Simulation summary

- CdAg₅Si (space group P4/mmm): r2SCAN, from the Fermi surface mean free-carrier plasma frequency ω_pl 7.08 eV
- Ta3SiN4 (space group Pm-3m): r2SCAN, from the Fermi surface mean free-carrier plasma frequency ω_pl 8.95 eV
- LiMgTiWO6 (space group R3): r2SCAN+rVV10, from the Fermi surface mean free-carrier plasma frequency ω_pl 2.02 eV
- Pt₅Te₄ (space group P2₁/c): r2SCAN, from the Fermi surface mean free-carrier plasma frequency ω_pl 3.30 eV
- Ga₃Mg (space group Pm3̄m): r2SCAN, from the Fermi surface mean free-carrier plasma frequency ω_pl 9.71 eV
- Ru₄ScTh (space group F4̄3m): r2SCAN, from the Fermi surface mean free-carrier plasma frequency ω_pl 3.00 eV
- BiTe2 (space group P-3m1): r2SCAN+D4, from the Fermi surface mean free-carrier plasma frequency ω_pl 7.28 eV
- SnTe2 (space group P-3m1): r2SCAN+rVV10, from the Fermi surface mean free-carrier plasma frequency ω_pl 2.19 eV
- MgBiSe₂ (space group R3̄m): r2SCAN+rVV10, from the Fermi surface mean free-carrier plasma frequency ω_pl 4.60 eV
- InCd₃Mg₃ (space group R3): r2SCAN, from the Fermi surface mean free-carrier plasma frequency ω_pl 7.09 eV
- perovskite NbCaO₃: r2SCAN, from the Fermi surface mean free-carrier plasma frequency ω_pl 4.05 eV
- CrSi2-type TaGe₂: r2SCAN, from the Fermi surface mean free-carrier plasma frequency ω_pl 3.84 eV